(-111) face of monoclinic-phase HfO2 hydroxylated to 2.3 terminal and 2.3 bridging OH nm⁻² with 2.3 coadsorbed H2O nm⁻², N atom (in C12H33HfN4; bonded to H, 2 C and Hf) of reacted Hf(NEtMe)4 (turned into C12H33HfN4 (with H from the slab, on Hf and O)), areal coverage of 0.76 per square nanometer | PBEsol ΔSCF on r2SCAN+rVV10 geometries (remark: not checked against measurements; other products may be lower) | N 1s binding energy shift vs. N bound to 2 C and Hf in gaseous TEMAH 1.69 eV
pristine molybdenum (110) substrate, N atom (bonded to 2 C and W) of intact adsorbed W(NtBu)2(NMe2)2, areal coverage of 0.65 per square nanometer | PBEsol ΔSCF on r2SCAN+rVV10 geometries (remark: not checked against measurements; partly dissociated, with a bond stretched by over 18%; at best metastable, as a reacted form is lower) | core-level N 1s binding-energy shift (relative to N bonded to 2 C and W in gaseous W(NtBu)2(NMe2)2, after adding the adsorbate-free surface's work function) -0.48 eV
bare Cu(111), N atom (bonded to 2 C and Si) of intact adsorbed SiH2(NEt2)2, coverage 0.67 per nm² | PBEsol ΔSCF on r2SCAN+rVV10 geometries (remark: not checked against measurements) | core-level N 1s binding-energy shift (relative to N bonded to 2 C and Si in gaseous SiH2(NEt2)2, after adding the adsorbate-free surface's work function) -0.40 eV
SiO2/Si3N4 interface, N atom (bonded to 3 Si at 1.75 to 1.90 Å; 3.2 Å from the defect's centre; 3.1 Å into the amorphous Si3N4 from the interface) at an O vacancy (charge 0; 0.3 Å into the amorphous Si3N4 from the interface) in a stack | PBEsol ΔSCF on HSE06 geometries (remark: atoms' shifts narrowly missed their lab check; one small model of the interface) | ΔBE(N 1s) vs. the interior mean of defect-free amorphous Si3N4 0.37 eV | ΔE_init(N 1s) relative to the mean binding energy inside defect-free a-Si3N4 0.66 eV | N 1s binding energy shift arising from final-state effects, relative to the average line inside the amorphous Si3N4 in the absence of the defect -0.29 eV
Al0.25Ga0.75N coherently grown on (0001)-oriented GaN, N atom (bonded to 1 H at 1.01 Å and 3 Ga at 1.95 Å; bonded to the added H; 6.3 Å into the Al0.25Ga0.75N from the interface at the Ga face (0001) of GaN) at interstitial H (charge +1; 5.3 Å into the Al0.25Ga0.75N from the interface at the Ga face (0001) of GaN) in a stack | PBEsol ΔSCF on HSE06 geometries (remark: atoms' shifts narrowly missed their lab check; one small model of the interface; the alloy is an ordered stand-in; includes this model's interface dipole) | N 1s binding energy minus its average over interior sites of the GaN without the defect 1.02 eV | N 1s ΔBE (initial-state part, ref. mean BE inside GaN without the defect) 0.61 eV | N 1s final-state shift vs. the average peak position in the interior of the pristine GaN 0.41 eV
bare β-Ga2O3(010), N atom (in C6H18HfN3; bonded to 2 C and Hf, and to Ga of the surface; one of 2 alike) of the adsorbed product of the step Hf(NMe2)4 → Hf(NMe2)3* + NMe2*, coverage 0.73 per nm² | HSE06 ΔSCF on r2SCAN+rVV10 geometries (remark: not checked against measurements; the surface is metastable, as it has a lower form; the product may have lower forms) | N 1s XPS chemical shift vs. N bonded to 2 C and one Hf in gaseous tetrakis(dimethylamido)hafnium 1.76 eV
(OH + H)/Si0.5Ge0.5(100) (Si–OH and Ge–H on each dimer, alternate sides of the row), N atom (bonded to 2 C and Hf; one of 3 alike) of intact adsorbed Hf(NMe2)4, areal coverage of 0.82 per square nanometer | PBEsol ΔSCF on r2SCAN+rVV10 geometries (remark: not checked against measurements; one random arrangement of the alloy; at best metastable, as a reacted form is lower) | N 1s XPS chemical shift vs. N bonded to 2 C and one Hf in gaseous tetrakis(dimethylamido)hafnium -0.62 eV
clean (110)-oriented GaAs surface, N atom (in C6H14N; bonded to 2 C, and to Ga of the surface) of the adsorbed product of the step SiH3(NiPr2) → SiH3* + NiPr2*, areal coverage of 0.74 per square nanometer | PBEsol ΔSCF on r2SCAN+rVV10 geometries (remark: not checked against measurements; the product may have lower forms) | ΔBE(N 1s) vs. N bonded to 2 C and Si in SiH3(NiPr2)(g) -1.84 eV